Relaxed structures from a DFT study of Ti on Hf's site next to interstitial H in HfO2 (Pca21)

They can include metastable forms, forms that only their symmetry keeps from distorting, and reference structures, such as a clean host or a free molecule. Many lattices were held, and may come from another functional. Learned potentials proposed many of the starting structures, and made any amorphous part.

A supercell with the defect (1 H, 31 Hf, 64 O and 1 Ti atoms, charge -3, net moment 2 μB), relaxed in r2SCAN:
97
Lattice="10.4922 0 0 0 5.0301 10.1176 5.2461 -10.0602 0" pbc="T T T"
Hf 8.023 -6.224 0.015
Hf 5.386 -3.86 0.008
Ti 10.66 -3.898 0.031
Hf 8.228 -1.235 0.072
H 10.122 -1.372 0.502
O 3.974 -4.818 1.243
O 6.592 -5.252 1.262
O 11.859 -5.285 1.29
O 9.167 -4.828 1.286
O 6.63 -0.246 1.262
O 1.429 -0.146 1.252
O 4.026 0.191 1.262
O 9.159 0.404 1.318
O 5.947 -7.892 1.814
O 11.16 -7.915 1.813
O 8.569 -7.204 1.828
O 3.314 -2.153 1.816
O 13.765 -7.127 1.877
O 5.894 -2.916 1.887
O 8.493 -2.128 1.938
O 11.205 -2.892 1.954
Hf 10.299 -1.164 2.442
Hf 5.051 -6.202 2.501
Hf 10.307 -6.159 2.485
Hf 7.675 -3.897 2.531
Hf 12.9 -3.856 2.505
Hf 5.08 -1.167 2.525
Hf 2.467 1.164 2.529
Hf 7.651 1.188 2.526
O 6.474 -5.235 3.785
O 11.697 -5.207 3.789
O 3.871 -4.797 3.77
O 9.088 -4.837 3.809
O 1.229 -0.21 3.761
O 6.463 -0.186 3.813
O 3.854 0.197 3.797
O 9.079 0.205 3.807
O 7.187 -7.905 4.323
O 12.397 -7.87 4.335
O 15.054 -7.185 4.301
O 9.813 -7.193 4.359
O 7.182 -2.864 4.38
O 12.461 -2.89 4.413
O 4.566 -2.142 4.372
O 9.811 -2.146 4.37
Hf 13.284 -6.164 4.981
Hf 5.436 -3.849 5.046
Hf 10.661 1.153 5.015
Hf 8.06 -6.227 5.064
Hf 10.667 -3.83 5.062
Hf 2.807 -1.168 5.071
Hf 8.061 -1.152 5.086
Hf 5.46 1.183 5.111
O 6.677 -5.197 6.294
O 11.91 -5.223 6.305
O 9.292 -4.842 6.324
O 14.52 -4.815 6.307
O 11.9 -0.184 6.297
O 4.051 0.187 6.327
O 9.331 0.204 6.343
O 6.706 -0.162 6.359
O 8.554 2.871 6.665
O 0.747 2.208 6.756
O 5.942 -2.855 6.883
O 11.202 -2.879 6.906
O 3.326 -2.15 6.911
O 8.587 -2.196 6.864
O 5.984 2.167 6.944
O 3.352 2.848 6.864
Hf 15.529 -6.245 7.53
Hf 10.336 -6.199 7.59
Hf 7.694 -3.865 7.58
Hf 12.947 -3.867 7.598
Hf 10.328 -1.165 7.631
Hf 5.105 -1.141 7.604
Hf 2.4 1.175 7.616
Hf 7.839 1.314 7.748
O 6.438 -5.26 8.822
O 11.725 -5.23 8.824
O 9.07 -4.857 8.844
O 11.792 -0.29 8.822
O 9.023 0.014 8.828
O 3.856 0.215 8.847
O 14.375 -4.867 8.852
O 6.452 -0.168 8.878
O 9.465 2.545 8.911
O 1.896 2.204 9.339
O 7.147 -2.889 9.391
O 12.447 -2.911 9.442
O 4.55 -2.159 9.431
O 9.79 -2.233 9.425
O 4.537 2.879 9.417
O 7.116 2.173 9.536
Hf 5.399 -3.896 10.114
Hf 10.684 -3.91 10.115
Hf 13.255 -1.15 10.109
Hf 2.763 3.837 10.098

A supercell with the defect (1 H, 31 Hf, 64 O and 1 Ti atoms, charge -3, net moment 2 μB), relaxed in HSE06:
97
Lattice="10.4922 0 0 0 5.0301 10.1176 5.2461 -10.0602 0" pbc="T T T"
Hf 5.395 -8.922 0.003
Hf 10.681 -8.934 0.007
Hf 8.02 -6.226 0.022
Hf 5.384 -3.854 0.015
Ti 10.655 -3.89 0.04
Hf 8.229 -1.237 0.081
H 10.128 -1.364 0.499
O 3.981 -4.826 1.248
O 11.87 -5.279 1.299
O 6.597 -5.244 1.265
O 9.168 -4.852 1.296
O 6.639 -0.236 1.265
O 1.436 -0.136 1.251
O 4.037 0.182 1.266
O 9.164 0.396 1.327
O 5.953 -7.881 1.8
O 11.17 -7.906 1.804
O 8.578 -7.22 1.817
O 3.324 -2.165 1.802
O 13.773 -7.136 1.864
O 5.905 -2.906 1.877
O 8.506 -2.146 1.922
O 11.226 -2.874 1.958
Hf 10.3 -1.168 2.446
Hf 5.048 -6.207 2.506
Hf 10.308 -6.164 2.493
Hf 7.675 -3.9 2.538
Hf 12.899 -3.853 2.515
Hf 5.08 -1.17 2.531
Hf 2.465 1.165 2.536
Hf 7.655 1.19 2.53
O 6.462 -5.226 3.787
O 11.686 -5.198 3.795
O 3.859 -4.81 3.777
O 9.078 -4.849 3.813
O 1.215 -0.198 3.761
O 6.451 -0.175 3.815
O 3.839 0.183 3.799
O 9.067 0.195 3.814
O 7.178 -7.894 4.312
O 12.39 -7.859 4.324
O 9.806 -7.205 4.347
O 15.047 -7.198 4.288
O 7.175 -2.857 4.37
O 12.458 -2.884 4.411
O 4.56 -2.154 4.36
O 9.805 -2.157 4.36
Hf 13.285 -6.17 4.992
Hf 10.66 1.153 5.022
Hf 8.062 -6.232 5.069
Hf 5.438 -3.848 5.053
Hf 10.669 -3.825 5.07
Hf 2.811 -1.174 5.079
Hf 8.063 -1.158 5.094
Hf 5.464 1.187 5.117
O 6.692 -5.189 6.295
O 11.926 -5.214 6.31
O 9.307 -4.854 6.328
O 14.536 -4.829 6.316
O 11.921 -0.17 6.294
O 4.071 0.173 6.329
O 9.351 0.184 6.342
O 6.722 -0.149 6.361
O 8.568 2.854 6.655
O 0.751 2.212 6.755
O 3.362 2.835 6.848
O 11.21 -2.869 6.897
O 5.951 -2.844 6.871
O 3.334 -2.16 6.903
O 8.595 -2.209 6.852
O 5.991 2.181 6.93
Hf 15.528 -6.255 7.544
Hf 10.334 -6.201 7.598
Hf 7.693 -3.862 7.586
Hf 12.946 -3.863 7.607
Hf 10.328 -1.17 7.641
Hf 5.107 -1.146 7.614
Hf 2.405 1.178 7.62
Hf 7.833 1.316 7.754
O 6.424 -5.244 8.823
O 11.702 -5.208 8.822
O 9.053 -4.866 8.847
O 11.786 -0.279 8.816
O 9.002 0.001 8.82
O 14.361 -4.872 8.86
O 6.436 -0.156 8.882
O 3.845 0.209 8.851
O 9.446 2.552 8.912
O 1.895 2.227 9.314
O 7.136 -2.876 9.379
O 12.437 -2.9 9.434
O 4.54 -2.166 9.42
O 9.782 -2.24 9.416
O 4.529 2.872 9.405
O 7.104 2.186 9.521
Hf 13.249 -1.15 10.114
Hf 2.761 3.833 10.103

A supercell with the defect (1 H, 31 Hf, 64 O and 1 Ti atoms, charge -3, net moment 2 μB), relaxed in PBEsol:
97
Lattice="10.4922 0 0 0 5.0301 10.1176 5.2461 -10.0602 0" pbc="T T T"
Hf 8.027 -6.227 0.009
Hf 5.392 -3.863 0.004
Ti 10.683 -3.92 0.031
Hf 8.228 -1.231 0.066
H 10.14 -1.331 0.478
O 3.977 -4.815 1.248
O 6.597 -5.252 1.267
O 11.853 -5.287 1.292
O 9.178 -4.804 1.278
O 6.628 -0.246 1.269
O 1.432 -0.15 1.264
O 4.023 0.193 1.265
O 9.154 0.409 1.329
O 5.946 -7.895 1.816
O 11.156 -7.913 1.809
O 8.568 -7.196 1.82
O 3.315 -2.151 1.817
O 13.763 -7.123 1.88
O 5.898 -2.913 1.878
O 11.195 -2.896 1.898
O 8.501 -2.126 1.923
Hf 10.298 -1.156 2.436
Hf 5.05 -6.201 2.502
Hf 10.302 -6.152 2.481
Hf 7.674 -3.892 2.528
Hf 12.894 -3.853 2.498
Hf 5.077 -1.165 2.524
Hf 2.468 1.17 2.528
Hf 7.641 1.191 2.529
O 6.474 -5.235 3.791
O 11.697 -5.206 3.791
O 3.869 -4.793 3.773
O 9.087 -4.835 3.811
O 1.23 -0.21 3.768
O 6.461 -0.186 3.822
O 3.854 0.201 3.804
O 9.081 0.206 3.812
O 7.184 -7.904 4.321
O 12.397 -7.87 4.342
O 15.051 -7.183 4.306
O 9.81 -7.191 4.354
O 7.179 -2.861 4.372
O 12.45 -2.884 4.392
O 4.561 -2.14 4.369
O 9.807 -2.149 4.354
Hf 13.285 -6.159 4.982
Hf 5.435 -3.85 5.045
Hf 10.663 1.154 5.014
Hf 8.059 -6.224 5.065
Hf 10.665 -3.83 5.06
Hf 2.806 -1.166 5.068
Hf 8.061 -1.15 5.082
Hf 5.455 1.185 5.112
O 6.673 -5.197 6.301
O 11.905 -5.224 6.309
O 9.289 -4.841 6.329
O 14.516 -4.814 6.31
O 11.894 -0.19 6.31
O 4.045 0.187 6.332
O 9.324 0.21 6.348
O 6.706 -0.162 6.367
O 8.549 2.88 6.684
O 0.747 2.208 6.754
O 5.945 -2.856 6.879
O 11.203 -2.878 6.897
O 3.326 -2.152 6.903
O 8.589 -2.193 6.859
O 5.98 2.162 6.942
O 3.348 2.849 6.866
Hf 15.529 -6.247 7.533
Hf 10.334 -6.199 7.59
Hf 7.695 -3.865 7.581
Hf 12.944 -3.867 7.596
Hf 10.327 -1.16 7.627
Hf 5.102 -1.144 7.604
Hf 2.393 1.175 7.622
Hf 7.835 1.304 7.74
O 6.448 -5.273 8.829
O 11.729 -5.236 8.832
O 9.074 -4.859 8.849
O 11.786 -0.295 8.846
O 9.04 0.027 8.841
O 14.375 -4.866 8.853
O 6.46 -0.174 8.881
O 3.861 0.209 8.851
O 9.501 2.531 8.936
O 7.145 -2.894 9.391
O 12.444 -2.912 9.436
O 4.55 -2.168 9.428
O 9.783 -2.238 9.413
O 1.889 2.181 9.36
O 4.534 2.873 9.413
O 7.122 2.174 9.524
Hf 5.4 -3.914 10.116
Hf 10.685 -3.911 10.112
Hf 13.266 -1.154 10.112
Hf 2.764 3.834 10.099

A supercell with the defect (1 H, 31 Hf, 64 O and 1 Ti atoms, charge -3, net moment 2 μB), relaxed in RPBE:
97
Lattice="10.4922 0 0 0 5.0301 10.1176 5.2461 -10.0602 0" pbc="T T T"
Hf 8.029 -6.224 0.002
Ti 10.666 -3.911 0.016
Hf 8.232 -1.231 0.059
H 10.132 -1.358 0.49
O 3.963 -4.803 1.237
O 6.584 -5.264 1.254
O 11.845 -5.291 1.273
O 9.165 -4.795 1.267
O 6.618 -0.261 1.256
O 1.424 -0.158 1.254
O 4.013 0.207 1.255
O 9.147 0.419 1.304
O 5.934 -7.91 1.836
O 11.14 -7.926 1.825
O 8.552 -7.177 1.844
O 3.296 -2.133 1.84
O 13.748 -7.108 1.902
O 5.878 -2.932 1.905
O 11.175 -2.912 1.942
O 8.48 -2.102 1.952
Hf 10.301 -1.156 2.432
Hf 5.053 -6.199 2.494
Hf 10.304 -6.149 2.471
Hf 7.675 -3.891 2.519
Hf 12.896 -3.856 2.491
Hf 5.079 -1.163 2.517
Hf 2.471 1.167 2.521
Hf 7.641 1.189 2.521
O 6.491 -5.251 3.78
O 11.709 -5.219 3.777
O 3.885 -4.777 3.76
O 9.101 -4.818 3.8
O 1.248 -0.226 3.759
O 6.476 -0.2 3.81
O 3.873 0.217 3.795
O 9.095 0.22 3.796
O 15.067 -7.165 4.322
O 1.955 2.138 4.339
O 12.409 -7.887 4.354
O 9.826 -7.173 4.374
O 7.196 -2.878 4.395
O 12.469 -2.904 4.42
O 4.578 -2.12 4.393
O 9.824 -2.125 4.386
Hf 13.285 -6.159 4.967
Hf 5.436 -3.849 5.035
Hf 10.663 1.152 5.005
Hf 8.059 -6.222 5.056
Hf 10.664 -3.833 5.051
Hf 2.804 -1.163 5.062
Hf 8.059 -1.146 5.075
Hf 5.453 1.18 5.104
O 6.657 -5.211 6.291
O 11.888 -5.24 6.296
O 9.273 -4.827 6.317
O 14.499 -4.796 6.295
O 11.873 -0.206 6.298
O 4.022 0.207 6.325
O 9.303 0.229 6.341
O 6.683 -0.181 6.354
O 8.532 2.896 6.684
O 0.74 2.198 6.761
O 5.927 -2.875 6.902
O 11.184 -2.9 6.922
O 8.571 -2.176 6.88
O 3.31 -2.134 6.927
O 3.337 2.866 6.886
O 5.969 2.142 6.966
Hf 15.528 -6.239 7.516
Hf 10.338 -6.198 7.581
Hf 7.694 -3.868 7.573
Hf 12.945 -3.872 7.586
Hf 10.325 -1.16 7.618
Hf 5.101 -1.139 7.593
Hf 2.39 1.172 7.614
Hf 7.84 1.306 7.737
O 6.458 -5.287 8.819
O 11.757 -5.262 8.825
O 14.392 -4.855 8.839
O 9.092 -4.844 8.837
O 11.798 -0.307 8.827
O 9.054 0.035 8.837
O 3.872 0.223 8.841
O 6.475 -0.186 8.868
O 9.497 2.539 8.922
O 7.164 -2.91 9.409
O 9.802 -2.222 9.437
O 1.903 2.169 9.377
O 4.552 2.892 9.437
O 12.463 -2.931 9.455
O 4.569 -2.147 9.451
O 7.137 2.153 9.558
Hf 5.404 -3.907 10.106
Hf 10.689 -3.918 10.1
Hf 13.264 -1.154 10.103
Hf 5.39 1.163 10.114
Hf 2.764 3.835 10.091
